{"formula": "Sr2Cu2Ga", "sg": "Immm", "xc": "r²SCAN", "DOS within ~0.2 eV of EF [states/eV per atom]": 0.557, "direction-averaged ωp [eV]": 4.030, "ρ0λ averaged over transport directions [10⁻¹⁶ Ω m²]": 17.09}
{"formula": "ReS₂Te₂Ti", "sg": "#156", "xc": "r2SCAN+D3(BJ)-ATM", "DOS within ~0.2 eV of EF [states/eV per atom]": 0.739}
{"formula": "SrLaAuGa", "sg": "F-43m", "xc": "SCAN", "DOS within ~0.2 eV of EF [states/eV per atom]": 0.658, "mean carrier speed at the Fermi energy [10⁵ m/s]": 5.048}
{"formula": "Ag₃Ti", "sg": "#194", "case": "-1% (0001) biaxial strain", "xc": "PBEsol", "DOS within ~0.2 eV of EF [states/eV per atom]": 1.073, "spin polarization near EF [%]": 23.29, "maximum spin magnetic moment on a single atom [μB]": 0.642, "E_strain [meV per atom]": 2.319, "avg. in-plane stress (+ = tension) [GPa]": -2.300}
{"formula": "CuNi₂PdSc₄", "sg": "#166", "case": "[0001]–[11̄00] shear strain: +3%", "xc": "r2SCAN+SOC", "DOS within ~0.2 eV of EF [states/eV per atom]": 0.628, "E_strain [meV per atom]": 2.274, "shearing stress [GPa]": 1.444}
{"formula": "MgN₂Ta", "sg": "#166", "xc": "HSE06", "DOS within ~0.2 eV of EF [states/eV per atom]": 0.212, "mean carrier speed at the Fermi energy [10⁵ m/s]": 8.102, "Voigt–Reuss–Hill shear modulus [GPa]": 167.9, "isotropic Young's modulus in the Voigt–Reuss–Hill (VRH) scheme [GPa]": 408.4, "elastic constant C11 [GPa]": 523.7, "elastic constant C12 [GPa]": 126.1}
{"formula": "MoNbSeTe₃", "sg": "#156", "case": "+3% (0001) biaxial strain", "xc": "r2SCAN+rVV10", "remark": "doubtful: two programs disagree under rVV10", "DOS within ~0.2 eV of EF [states/eV per atom]": 0.290}
{"formula": "AsBi₂SbTi₄", "sg": "#10", "xc": "LDA", "DOS within ~0.2 eV of EF [states/eV per atom]": 0.657}
{"formula": "AlGaZr₆", "sg": "#187", "xc": "LAK", "DOS within ~0.2 eV of EF [states/eV per atom]": 0.744}
{"formula": "Te₂Ti₆Zn", "sg": "#189", "xc": "HSE06", "remark": "doubtful: the average over energy may be far from the value at the Fermi level itself, and can even change the other way", "DOS within ~0.2 eV of EF [states/eV per atom]": 0.391}
{"formula": "Co₂Mo", "sg": "#227", "xc": "HSE06", "DOS within ~0.2 eV of EF [states/eV per atom]": 0.363, "spin polarization near EF [%]": 5.95, "maximum spin magnetic moment on a single atom [μB]": 2.116}
{"formula": "Ni2AuSn2", "sg": "P3m1", "case": "at 3 GPa", "xc": "PBEsol", "DOS within ~0.2 eV of EF [states/eV per atom]": 0.396}
{"formula": "LaCoSb2", "sg": "P4/nmm", "xc": "PBEsol", "DOS within ~0.2 eV of EF [states/eV per atom]": 0.628, "spin polarization near EF [%]": 9.27, "maximum spin magnetic moment on a single atom [μB]": 0.809}
{"formula": "La2AuAg3", "sg": "Pmm2", "case": "at 2 GPa", "xc": "r²SCAN", "DOS within ~0.2 eV of EF [states/eV per atom]": 0.792}
{"formula": "LaPtZn", "sg": "#187", "xc": "r²SCAN", "DOS within ~0.2 eV of EF [states/eV per atom]": 0.623, "mean carrier speed at the Fermi energy [10⁵ m/s]": 4.909}
{"formula": "Cu₂GaRh", "sg": "#123", "xc": "BLYP", "DOS within ~0.2 eV of EF [states/eV per atom]": 0.238, "mean carrier speed at the Fermi energy [10⁵ m/s]": 6.151}
{"formula": "Ti3W2Zn", "sg": "Cmmm", "xc": "SG4", "DOS within ~0.2 eV of EF [states/eV per atom]": 0.993}
{"formula": "Sc3Au2Zn3", "sg": "P-62m", "xc": "TM", "DOS within ~0.2 eV of EF [states/eV per atom]": 0.765}
{"formula": "Al₂Fe₃Sn", "sg": "#164", "xc": "r2SCAN+SOC", "DOS within ~0.2 eV of EF [states/eV per atom]": 0.951, "maximum spin magnetic moment on a single atom [μB]": 1.962, "max. abs. orbital moment on a single atom [μB]": 0.072}
{"formula": "MgSc2O", "sg": "R3m", "xc": "LDA", "DOS within ~0.2 eV of EF [states/eV per atom]": 0.728, "mean carrier speed at the Fermi energy [10⁵ m/s]": 2.629}
{"formula": "Au₄CuSn₃", "sg": "#25", "xc": "r2SCAN+SOC", "DOS within ~0.2 eV of EF [states/eV per atom]": 0.362}
{"formula": "Cu₃Hg₂Pt", "sg": "#164", "xc": "r²SCAN", "DOS within ~0.2 eV of EF [states/eV per atom]": 0.308}
{"formula": "Ru₃Ti₅", "sg": "#123", "xc": "PBEsol", "DOS within ~0.2 eV of EF [states/eV per atom]": 0.700, "Voigt–Reuss–Hill shear modulus [GPa]": 97.10, "isotropic Young's modulus in the Voigt–Reuss–Hill (VRH) scheme [GPa]": 249.2, "elastic constant C11 [GPa]": 376.4, "elastic constant C12 [GPa]": 102.0, "elastic constant C13 [GPa]": 115.5}
{"formula": "TiW₃", "sg": "#40", "xc": "TPSS", "remark": "doubtful", "DOS within ~0.2 eV of EF [states/eV per atom]": 0.905}
{"formula": "YPdHgGe2", "sg": "I-4m2", "xc": "PBEsol", "DOS within ~0.2 eV of EF [states/eV per atom]": 0.237, "Voigt–Reuss–Hill shear modulus [GPa]": 32.56, "isotropic Young's modulus in the Voigt–Reuss–Hill (VRH) scheme [GPa]": 88.25, "elastic constant C11 [GPa]": 136.6, "elastic constant C12 [GPa]": 75.65, "elastic constant C13 [GPa]": 86.30}
{"formula": "V2MoIr", "sg": "P4/mmm", "xc": "MS-B86bl", "DOS within ~0.2 eV of EF [states/eV per atom]": 1.054, "mean carrier speed at the Fermi energy [10⁵ m/s]": 3.163}
{"formula": "MgZrZnSn", "sg": "Pmmm", "xc": "r2SCAN+D3(BJ)-ATM", "DOS within ~0.2 eV of EF [states/eV per atom]": 0.320, "mean carrier speed at the Fermi energy [10⁵ m/s]": 6.825}
{"formula": "CoGe₃Ni₂", "sg": "#123", "xc": "PBEsol", "DOS within ~0.2 eV of EF [states/eV per atom]": 0.637, "spin polarization near EF [%]": -26.49, "maximum spin magnetic moment on a single atom [μB]": 0.473}
{"formula": "TaNbV4", "sg": "F-43m", "case": "on the lattice of ZrNbV4", "xc": "LDA (VWN)", "DOS within ~0.2 eV of EF [states/eV per atom]": 1.675}
{"formula": "CoGeMn₂", "sg": "#216", "case": "under biaxial strain of -3% in the (001) plane, other dimensions fixed", "xc": "PBEsol", "DOS within ~0.2 eV of EF [states/eV per atom]": 0.777, "mean carrier speed at the Fermi energy [10⁵ m/s]": 1.309, "spin polarization near EF [%]": 96.32, "maximum spin magnetic moment on a single atom [μB]": 2.462, "E_strain [meV per atom]": 31.99, "avg. in-plane stress (+ = tension) [GPa]": -16.45}
{"formula": "TaIrAl", "sg": "P-62m", "xc": "HSE06", "DOS within ~0.2 eV of EF [states/eV per atom]": 0.288}
{"formula": "LaRu2SiP", "sg": "I4mm", "xc": "HSE06", "DOS within ~0.2 eV of EF [states/eV per atom]": 0.337}